Simulation summary

Q: What does revPBE+D3(BJ) give for KCuH₂O₂ (C2)?
A: The computed band gap is 2.47 eV.

Task: estimate the PBE result for 15R-SiC (R3m) (+2.4% biaxial strain in the (0001) plane).
Answer: m_e* 0.34 m_e
As measured, unstrained SiC (15R, R3m) has an electron mass of 1 m_e.

Task: estimate the PBE result for filled skutterudite LaFe₄As₁₂.
Answer: magnetic moment per atom 0.04 Bohr magnetons per atom
Measurements on it find a saturation moment per atom of 0.00353 μB (filled skutterudite).

Task: estimate the MACE-MPA-0 (machine-learned potential) result for Ga2BAs3 (Imm2) (-2% biaxial strain in the (010) plane) (remark: without LO-TO splitting).
Answer: highest phonon wavenumber at q = 0 (without LO–TO splitting) 390 cm-1

Task: estimate the SCAN result for Ta3NbS10 (Cm).
Answer: computed band gap 0.00 eV

Q: What does AM05 give for In₄NPAs₂ (P1) (P1 order with 58% unlike pairs)?
A: The atomic volume is 24.5 Å^3/atom.

Q: What does PET-MAD-S 1.6 (machine-learned potential) give for Ta5TiC6 (Cmmm)?
A: The bulk modulus K is 251 GPa.

Q: What does LDA give for Mo2Co (Fm-3m) (at 6 GPa)?
A: The density of states within about 0.2 eV of the Fermi energy is 1.185 states/eV per atom.

Q: What does revPBE give for HgMn₂SeTe₂ (P3m1) (remark: not the ground state)?
A: The magnetic moment per atom is 1.66 Bohr magnetons per atom.

Task: estimate the r²SCAN result for Mg3HgO4 (Cm).
Answer: m_e* 0.33 m_e

Q: What does PET-OMat-S (machine-learned potential) give for a 2D form of indium selenide InSe (+1% biaxial strain in its plane)?
A: The strain energy is 1.403 meV atom⁻¹ and the average in-plane stress (tensile positive) is 0.608 N/m.

Task: estimate the PBE result for the strontium calcium cobalt oxide SrCaCo₂O₄ (I4/mmm).
Answer: atomic volume 12.6 Å^3/atom